{"compound": "monoclinic La6Ir3Ag intermetallic", "space_group": "P21/m", "method": "r²SCAN", "plasma frequency ω_p [eV]": 1.87, "√⟨v_F²⟩ [×10⁵ m/s]": 2.52, "ρ_0λ product [×10⁻¹⁶ Ω m²]": 38.3, "smallest principal plasma frequency [eV]": 1.58, "largest principal value of ω_p [eV]": 2.18, "electrical resistivity times electron mean free path (ρ·λ) for transport along the best axis [×10⁻¹⁶ Ω m²]": 29.8}
{"compound": "monoclinic francium mercury telluride Fr2HgTe2", "space_group": "C2/m", "method": "r2SCAN+rVV10", "number of 5d electrons per mercury atom in filled states": 9.9, "mercury 5d band centre (filled states only, valence band top at zero) [eV]": -6.76, "number of 5s electrons per tellurium atom in filled states": 1.9, "tellurium 5s band centre (filled states only, valence band top at zero) [eV]": -9.96, "number of 5p electrons per tellurium atom in filled states": 5.0, "tellurium 5p band centre (filled states only, valence band top at zero) [eV]": -1.02}
{"compound": "Pd5Bi2Se2", "space_group": "C2/m", "method": "r²SCAN", "Fermi-level DOS including spin-orbit effects [per eV per atom]": 0.40}
{"compound": "SrIr2Sb2", "space_group": "C2/m", "system": "193Ir Mössbauer spectrum", "method": "r²SCAN", "chemical isomer shift of Ir relative to iridium metal [mm/s]": -1.03}
{"compound": "monoclinic yttrium uranium sulfide Y4US7", "space_group": "Cm", "method": "r²SCAN", "ΔH_f [eV atom⁻¹]": -2.3}
{"compound": "cubic zinc iridium telluride ZnIr2Te4", "space_group": "Fd-3m", "method": "r2SCAN+rVV10", "B [GPa]": 86.1}
{"compound": "rhombohedral B6CrInO18Sr6", "space_group": "R-3", "method": "r2SCAN+U", "bulk modulus K [GPa]": 97}
{"compound": "tetragonal Mg7Au2Sn intermetallic", "space_group": "I4/mmm", "method": "r²SCAN", "reflectivity for light of wavelength 450 nm [%]": 73, "reflectivity for light of wavelength 550 nm [%]": 70, "reflectivity for light of wavelength 633 nm [%]": 60, "reflectivity for light of wavelength 650 nm [%]": 60}
{"compound": "BaSr2In4", "space_group": "Immm", "method": "r²SCAN", "color coordinate L*": 79, "a* value": 2, "CIE 1976 b* coordinate": 5, "C* value in CIELAB color space": 6}
{"compound": "trigonal K3O8RbS2", "space_group": "P-3m1", "method": "r2SCAN with spin–orbit coupling", "spin splitting of the valence band [meV]": 0.00, "valence-band spin-splitting strength α_v [eV Å]": 0.00, "conduction-band spin splitting [meV]": 0.00, "conduction band spin splitting parameter α_c [eV Å]": 0.00}
{"compound": "orthorhombic Fe3CoPt4 intermetallic", "space_group": "Pmma", "method": "r²SCAN", "μ_0M_s [T]": 1.39, "Fermi-level spin polarization [%]": -54}
{"compound": "rhombohedral ClH3O", "space_group": "R3m", "method": "r2SCAN+rVV10", "ΔH_f [eV atom⁻¹]": -1.0}